DFT results

PBEsol predicts that the (110) BaSiF6 surface [#225] (thickness t = 9.0 Å) has an ionization energy of 7.2 eV.

AM05 gives a neutral Mo-site vacancy (site 3 of 3) in Nb3Mo9Al4 [#115] (32 atoms/cell) a density of states within about 0.4 eV of the Fermi level of 0.693 states/eV per atom.

r2SCAN predicts that an As-for-Ge substitution in In2GeTe [#122] (substitution level 1/8) has a lattice constant a of 6.425 Å, a lattice constant c of 12.80 Å, a mean distance from the doped site to its 4 nearest neighbours of 2.678 Å and a change in volume per atom of 0.818 %.

r2SCAN gives a Sc-for-Ga substitution in GaN (substitution level 1/18) a lattice constant a of 3.207 Å, a lattice constant c of 5.207 Å, a mean distance from the doped site to its 4 nearest neighbours of 2.067 Å and a change in volume per atom of 1.441 %.

PBEsol+D3 gives a sheet of Sn2SSe3 [Cm] (1 layer) (remark: doubtful) an ionization energy of 6.1 eV.

HSE06 predicts that a neutral Pd vacancy in Co3PdN [Pm-3m] (40-atom cell) has a density of states within about 0.4 eV of the Fermi level of 0.167 states/eV per atom, a spin polarisation near the Fermi level of -68.66 %, a net spin moment of the cell of 47.88 μB and a largest spin moment on one atom of 2.025 μB.

PBEsol predicts that a Pb-for-Pt substitution (site 2 of 2) in Pt3CuAl8 [#12] (substitution level 1/9) has a density of states within about 0.4 eV of the Fermi level of 0.351 states/eV per atom.

r2SCAN gives a Sn-for-Ge substitution in Cu2GeS3 [#44] (substitution level 1/5) a density of states within about 0.4 eV of the Fermi level of 0.104 states/eV per atom.

v2-sregTM gives MnRuBi2P2 [#6] a density of states within about 0.4 eV of the Fermi level of 0.472 states/eV per atom, a spin polarisation near the Fermi level of -15.80 % and a largest spin moment on one atom of 2.984 μB.

r2SCAN+SOC gives the (010) Cu2SnS3 surface [#44] (thickness t = 11.4 Å) an electron affinity of 4.7 eV.

LDA predicts that the (11-20) surface of Al2AsSb [P3m1] (8.3 Å film) has an ionization energy of 5.3 eV.

HISS predicts that the (101) Ta3Mo2Fe surface [#123] (thickness t = 9.0 Å) (remark: doubtful: it includes the strain energy of another functional's geometry) has a surface energy of 3.1 J/m2.